Simulation summary

Q: What does DFT-HSE06 give for tin incorporated on the indium sublattice (SnIn) in ordered LiIn$_{0.5}$Ga$_{0.5}$S$_{2}$ (I$\bar{4}$, tetragonal) (site fraction 1/4) (remark: doubtful: the run may have ended in a false, metastable or unconverged electronic or spin state)?
A: The calculated width of the largest electronic gap close to E$_{F}$ is 2.053 eV, the calculated HOMO-LUMO energy gap ΔE$_{HL}$ is 0.000 eV, the total magnetic moment per cell is 0.500 μ_B and the largest on-site spin moment is 0.099 μ_B.

Task: estimate the HSE12 result for a freestanding sheet of Zr$_{4}$SnSe$_{10}$.
Answer: EA 5.22 eV

Q: What does DFT-r2SCAN give for a neutral missing tellurium atom (VTe) in ordered InTe$_{0.25}$S$_{0.75}$ (Pm, monoclinic) (pure-element reservoirs, 32-atom supercell)?
A: The defect formation enthalpy ΔH$_{f}$ is 1.44 eV.

Task: estimate the DFT-r2SCAN result for hafnium incorporated on the niobium sublattice (HfNb) (next to 2 Cu and 12 Nb) in Nb$_{3}$Cu$_{2}$ (I4/mmm, tetragonal) (site fraction 1/15).
Answer: energy of substitution 0.50 eV

Task: estimate the r2SCAN+SOC result for a neutral Pd-on-Y antisite in Y2PdGa (Fm-3m) (32-atom cell, from the pure elements).
Answer: defect formation enthalpy ΔH$_{f}$ 1.06 eV

Q: What does MACE-MPA-0 (machine-learned potential) give for a neutral missing titanium atom (VTi) (8-fold site) in Ti$_{2}$Te$_{3}$ (R$\bar{3}$, rhombohedral) (30-atom host supercell, Te-rich regime)?
A: The defect formation enthalpy ΔH$_{f}$ is -0.90 eV.

Task: estimate the r2SCAN-L result for lead incorporated on the germanium sublattice (PbGe) in Pd$_{6}$Ge$_{2}$As (P31m, trigonal) (site fraction 1/12).
Answer: DOS within ~0.4 eV of E$_{F}$ 0.277 states/eV per atom

Q: What does DFT-PBEsol give for a (101) film of ZrTiAg (about 10 Å thick, with Au for the outermost Ag)?
A: The magnetic moment is 0.12 μ_B/atom.

Task: estimate the r2SCAN+D3(BJ)-ATM+SOC result for a neutral missing niobium atom (VNb) in Nb$_{2}$Sn (I4/mmm, tetragonal) (27-atom host supercell, Nb-rich regime) (remark: doubtful: it includes the strain energy of another functional's geometry).
Answer: defect formation enthalpy ΔH$_{f}$ 2.37 eV

Q: What does HISS+SOC give for CsF$_{2}$ (I4/mmm, tetragonal)?
A: The DOS within ~0.4 eV of E$_{F}$ is 0.360 states/eV per atom.

Q: What does DFT-r2SCAN give for Sb substituting for Bi (site 1 of 2) in MnBi2GeS6 (R3) (1 in 6) (remark: not the ground state; doubtful)?
A: The lattice constant a is 6.758 Å and the unit cell dimension c is 17.11 Å.

Task: estimate the DFT-HSE06 result for In$_{5}$GaAl$_{3}$As$_{9}$ (P1, triclinic) (closely spaced impurity pair).
Answer: calculated width of the largest electronic gap close to E$_{F}$ 1.130 eV, calculated HOMO-LUMO energy gap ΔE$_{HL}$ 1.130 eV and pair binding energy (negative = bound) -0.003 eV

Task: estimate the DFT-HSE06 result for Ca$_{5}$ZnO$_{6}$ (C2/m, monoclinic).
Answer: calculated band-gap energy 5.13 eV

Q: What does DFT-r2SCAN give for Bi3SeS3 (P21/m)?
A: The average volume per atom is 28.8 A^3/atom.

Task: estimate the HISS+SOC result for a (010)-cut slab of Sr$_{2}$ScSbO$_{6}$ (approximately 11 Å thick, with S on the outermost O sites).
Answer: calculated band-gap energy 2.61 eV

Q: What does DFT-r2SCAN give for the (110) facet of Y$_{2}$IrNi (Fm$\bar{3}$m, cubic) (thickness t = 11.9 Å)?
A: The mean nearest-neighbour distance is 2.847 Å, the slab thickness between the outermost nuclei is 9.701 Å and the separation of the closest pair of atoms is 2.730 Å.

Q: What does DFT-PBEsol give for the (110) facet of B3 LiCl (thickness t = 7.7 Å)?
A: The VBM depth below vacuum is 7.60 eV.

Q: What does DFT-HSE06 give for Zr6GaBi2 (P-62m)?
A: The calculated band-gap energy is 0.00 eV.

Q: What does PET-MAD-S 1.6+D3(BJ) (machine-learned potential) give for ordered Cs$_{1.5}$Rb$_{0.5}$KSb (P3m1, trigonal)?
A: The single-crystal elastic constant C44 is 6.25 GPa, the Poisson's ratio (Hill) is 0.224, the polycrystalline longitudinal elastic wave velocity v$_{l}$ is 2.410 km/s, the isotropic aggregate V$_{S}$ is 1.437 km/s and the Debye temperature from elastic wave velocities is 129.6 K.

Task: estimate the DFT (LDA) result for a neutral missing bromine atom (VBr) in PH$_{4}$Br (P4/nmm, tetragonal) (pure-element reservoirs, 48-atom supercell) (remark: doubtful: it includes the strain energy of another functional's geometry).
Answer: defect formation enthalpy ΔH$_{f}$ 5.07 eV

Task: estimate the SOGGA result for a (001) film of Sr2Pd (about 10 Å thick, with La for the outermost Sr).
Answer: vacuum work function 2.45 eV

Task: estimate the MS-B86bl result for a neutral missing carbon atom (VC) (next to 3 Mo and 3 Ta) in ordered Ta$_{0.5}$Nb$_{0.5}$MoC (P3m1, trigonal) (pure-element reservoirs, 24-atom supercell) (remark: doubtful: it includes the strain energy of another functional's geometry).
Answer: defect formation enthalpy ΔH$_{f}$ 2.37 eV

Task: estimate the DFT-PBEsol result for platinum incorporated on the nickel sublattice (PtNi) (6-fold site) in Sr$_{2}$CaNi$_{7}$B$_{2}$ (C2/m, monoclinic) (site fraction 1/21).
Answer: energy of substitution -1.68 eV

Q: What does DFT-r2SCAN give for a neutral Sc vacancy (next to 12 Sc) in Sc7In (Fm-3m) (32-atom cell)?
A: The avg. 1NN radial relaxation around the defect (+ outward, − inward) is 0.033 Å and the displacement d$_{max}$ of the most displaced host atom is 0.033 Å.

Task: estimate the optB86b-vdW result for AgBF$_{5}$ (P4/n, tetragonal) (remark: doubtful: it includes the strain energy of another functional's geometry).
Answer: E$_{f}$ -2.19 eV atom⁻¹

Task: estimate the DFT-r2SCAN result for the (001) surface of La2Ni3Si2 (C2/m) (11.9 Å film).
Answer: vacuum work function 3.67 eV

Task: estimate the rev-vdW-DF2 result for the (10$\bar{1}$0) facet of hexagonal PdTe (thickness t = 14.4 Å).
Answer: surface formation energy 0.67 J m⁻²

Q: What does DFT-PBEsol give for the (11$\bar{2}$0) facet of Sc$_{4}$NiCu$_{2}$Ga (R$\bar{3}$m, rhombohedral) (thickness t = 9.1 Å)?
A: The surface formation energy is 1.38 J m⁻².

Task: estimate the DFT-r2SCAN result for InAlBP$_{3}$ (Imm2, orthorhombic).
Answer: average volume per atom 18.9 A^3/atom

Task: estimate the DFT-HSE06 result for the (110) surface of V4Pt5Au (P4/mmm) (3.8 Å film).
Answer: calculated band-gap energy 0.00 eV

Task: estimate the DFT-r2SCAN result for the (010) facet of Pd$_{3}$CuGa$_{2}$ (Ibam, orthorhombic) (thickness t = 19.7 Å).
Answer: surface formation energy 1.18 J m⁻²

Q: What does DFT-PBEsol give for niobium incorporated on the magnesium sublattice (NbMg) in antifluorite Mg$_{2}$C (site fraction 1/32) (remark: doubtful)?
A: The total magnetic moment per cell is 0.330 μ_B and the largest on-site spin moment is 0.016 μ_B.